Simulation summary

PBE0-D3(BJ)/SMD//B3LYP-D4 run on neutral aqueous hydrolysis of GeH2(SiH3)–OH (a cluster mimicking SiGe) at the Ge–O bond, 3 further explicit waters, in pure water, associative path (remark: this method missed its lab check; in ωB97M-V/SMD it lies below a neighboring minimum, so is no barrier from that side) finished: free energy of activation from the separated reactants to the first transition state at 25 °C (Ge–O bond formation with 2 hydrogen transfers) = 96.3 kJ mol⁻¹, relative Gibbs energy of TS2 at 25 °C (Ge-O cleavage and 2 H transfers, separated reactants set to zero) = 95.7 kJ mol⁻¹
DFT-r2SCAN run on indium gallium zinc oxide (InGaZnO4) (P2/m, monoclinic), substitutional Al impurity at the Zn site paired with a Ga vacancy, with its cations ordered, net spin 1 μB at charge +1 and 0 μB at charge 0 (remark: one charge is never the lowest (negative U); the spin is unsure; such values missed their lab check) finished: ħΩ (charge +1, +1/0 configuration coordinate) = 18 meV, reorganization energy in charge state 0, from the optimized geometry of charge state +1 = 1.34 eV, Huang–Rhys factor on the q = 0 potential energy surface, starting from the q = +1 structure = 60, ħΩ (charge 0, +1/0 configuration coordinate) = 19 meV
r2SCAN ΔSCF run on A-type La2O3, substitutional Sr impurity at the La site paired with H in an interstitial position, charge 0, atom: Sr with 7 O at 2.35 to 2.97 Å and 1 H at 2.36 Å, part of the defect (remark: such values missed their lab check, which had only other elements) finished: Sr 3d XPS chemical shift vs. Sr on the La site (q = -1) = 0.11 eV, initial-state contribution to the Sr 3d core-level shift relative to substitutional Sr on the La site in charge state -1 = 0.14 eV, final-state component of the Sr 3d CLS (vs. Sr_La with q = -1) = -0.03 eV
RPBE ΔSCF on r2SCAN+rVV10 geometries run on O-covered Mo(110) (0.50 ML, threefold sites, 2×1), O atom (bonded to S, and to Mo of the surface) of intact adsorbed MeSO3H, coverage 0.89 per nm² (remark: not checked against measurements; at best metastable, as a reacted form is lower) finished: core-level O 1s binding-energy shift (relative to O bonded to S in gaseous MeSO3H, 1.43 Å from its heavy neighbour, after adding the adsorbate-free surface's work function) = -1.29 eV
binary-encounter-Bethe (BEB) theory on G0W0 levels//ωB97X-D3(BJ) run on gaseous BiOCl, name: chlorooxobismuth (remark: this method missed its lab check) finished: maximum total ionisation cross section by electron impact = 9.87 Å²
ωB97X-D3(BJ) run on transition state of the gas-phase protolysis InCp + CH3OH → In(CH3O) + CpH, singlet path finished: unsigned imaginary frequency ν_i = 1007 1/cm, net Hirshfeld charge on the first reactant moiety = 0.13 e
r2SCAN + harmonic transition-state theory run on titanium silicide (Ti5Si3) (P63/mcm, hexagonal), B diffusing interstitially, in the slowest direction, within the (001) plane (remark: not checked against measurements) finished: log10 of the diffusion coefficient in m²/s at 100 °C = -49.2, log10 of the diffusion coefficient in m²/s at 400 °C = -29.4, log10 of the diffusion coefficient in m²/s at 800 °C = -20.3, activation energy for diffusion from the Arrhenius slope at 400 °C = 3.28 eV, log10 D_0 (D_0 in m²/s, T = 400 °C) = -4.8
rev-vdW-DF2//r2SCAN+rVV10 run on adsorbate-free anatase TiO2(001), etch step COF2(g) → COF (on 1 O and 1 Ti) + F (on 1 Ti) (COF2 breaking its C-F bond), 1.28 nm² cell (remark: not checked against measurements; the surface is metastable, as it has a lower form) finished: reaction energy with the separated reactants as the zero of energy = -2.62 eV
RPBE//r2SCAN+rVV10 run on β-phase ZrF4(100) with a single added ZrF4 unit, reaction Zr(HCOO)4* → Zr(HCOO)4(g) at the added Zr atom (originally bonded to 6 F), 1.54 nm² cell (remark: not checked against measurements) finished: E_des of the etch product = 0.39 eV
G0W0@ωB97X-D3(BJ)//ωB97X-D3(BJ) run on gaseous SiCl4, name: silicon tetrachloride (remark: not checked against measurements) finished: ionization energy of occupied level 6, counted from the highest, degenerate levels grouped = 25.9 eV, ionization energy of occupied level 7, counted from the highest, degenerate levels grouped = 27.2 eV
LAK on r2SCAN geometries run on MgZnO2, Pmc2₁ phase, with 12.5% of Zn replaced by Sb (2.6 × 10^21 cm^-3), ordered alloy, periodic array of neutral dopants, at the undoped r2SCAN lattice, site symmetry m, no spin-orbit coupling (remark: not checked against measurements; the host is distorted throughout the cell; another form is close in energy, and other methods may prefer it) finished: total spin moment per impurity = 1 Bohr magnetons, magnetic moment of the antimony atom = 0.37 Bohr magnetons, magnetic moment on the neighbours of Sb = 0.23 Bohr magnetons
PBEsol ΔSCF on r2SCAN+rVV10 geometries run on bare Ru(0001), C atom (bonded to 3 H and Si) of intact adsorbed SiMeCl3, coverage 0.99 per nm² (remark: its lab check passed, but had no case like this; at best metastable, as a reacted form is lower) finished: C 1s binding energy (referenced to the Fermi level, calibrated to one measured line) = 284.64 eV